First-principles data

NbTiSiGe (space group Pmmm), constrained to the ZrTiSiGe lattice; GGA-PBE; density of states within about 0.2 eV of the Fermi level: 0.676 states/eV per atom
TaVS5 (space group I4mm), at 3 GPa; r2SCAN meta-GGA; density of states within about 0.2 eV of the Fermi level: 0.503 states/eV per atom
AuAsPF (space group P3m1), constrained to the AuSbPF lattice; PBEsol+D3(BJ); density of states within about 0.2 eV of the Fermi level: 0.649 states/eV per atom; mean Fermi velocity: 3.144 10⁵ m/s
tungsten mononitride (space group P63/mmc); GGA-PBE; density of states within about 0.2 eV of the Fermi level: 0.304 states/eV per atom